Simulation summary

r²SCAN with spin-orbit coupling, self-consistent run on Fe3Ni4Ga in I4/mmm finished: self-consistent anisotropy constant K in r2SCAN = -0.84 MJ/m³, self-consistent anisotropy energy per magnetic atom in r2SCAN = -0.069 meV
r²SCAN with spin-orbit coupling, self-consistent run on β-MnNi finished: self-consistent anisotropy constant K in r2SCAN = 0.00 MJ/m³, self-consistent anisotropy energy per magnetic atom in r2SCAN = 0.000 meV
r²SCAN with spin-orbit coupling, self-consistent run on Fe7Co2 in No. 164 finished: self-consistent anisotropy constant K in r2SCAN = 0.22 MJ/m³, self-consistent anisotropy energy per magnetic atom in r2SCAN = 0.0158 meV
r²SCAN with spin-orbit coupling, self-consistent run on cohenite (iron carbide) finished: self-consistent anisotropy constant K in r2SCAN = 0.30 MJ/m³, self-consistent anisotropy energy per magnetic atom in r2SCAN = 0.0241 meV
r²SCAN with spin-orbit coupling, self-consistent run on kagome iron monostannide in No. 191 finished: self-consistent anisotropy constant K in r2SCAN = -0.62 MJ/m³, self-consistent anisotropy energy per magnetic atom in r2SCAN = -0.142 meV
r²SCAN with spin-orbit coupling, self-consistent run on MgMn2I6 in No. 162 finished: self-consistent anisotropy constant K in r2SCAN = 0.07 MJ/m³, self-consistent anisotropy energy per magnetic atom in r2SCAN = 0.070 meV
r²SCAN with spin-orbit coupling, self-consistent run on MnPd5 in No. 65 finished: self-consistent anisotropy constant K in r2SCAN = 0.34 MJ/m³, self-consistent anisotropy energy per magnetic atom in r2SCAN = 0.188 meV
r²SCAN with spin-orbit coupling, self-consistent run on Fe4Ni15Zn in No. 123 finished: self-consistent anisotropy constant K in r2SCAN = -0.21 MJ/m³, self-consistent anisotropy energy per magnetic atom in r2SCAN = -0.015 meV
r²SCAN with spin-orbit coupling, self-consistent run on Fe5GeB2 in No. 140 finished: self-consistent anisotropy constant K in r2SCAN = -0.53 MJ/m³, self-consistent anisotropy energy per magnetic atom in r2SCAN = -0.054 meV
r²SCAN with spin-orbit coupling, self-consistent run on Hf2Co17 in No. 166 finished: self-consistent anisotropy constant K in r2SCAN = 0.50 MJ/m³, self-consistent anisotropy energy per magnetic atom in r2SCAN = 0.042 meV
r²SCAN with spin-orbit coupling, self-consistent run on ZnRhF6 in No. 148 (remark: hardly tested for such a crystal) finished: self-consistent anisotropy constant K in r2SCAN = -8.89 MJ/m³, self-consistent anisotropy energy per magnetic atom in r2SCAN = -5.421 meV